Computed values

CsPdF3 [Pm-3m], transition: Néel by r2SCAN linear response, Monte Carlo -> AFM transition temperature T_N from linear-response Jij 732 K
AgAlS2 [P3m1] by r2SCAN -> crystal density 4.50 g/cm³, energy relative to the most stable decomposition products 74 meV/atom, cohesive energy 3.93 eV/atom; vs experimental value: AgAlS2 (chalcopyrite, I-42d): density 3.94 g/cm³
Sc2IrGe2 [C2/m] by r2SCAN -> bulk elastic modulus 120 GPa
MgAg2Ga [Fm-3m] by PBE -> volume 17.6 Å³/atom
FrFeSn2O6 [P2/c] by r2SCAN+U -> crystal density 5.42 g/cm³
Mg2PbN [P63/mmc] by r2SCAN -> bulk elastic modulus 69 GPa
Sr2CdGe2O7 [C2/c] by r2SCAN -> crystal density 5.33 g/cm³, cohesive energy 4.94 eV/atom
SrScO(BO3) [Pnma] by DD-r2SCANH with spin-orbit coupling -> calculated energy band gap 7.55 eV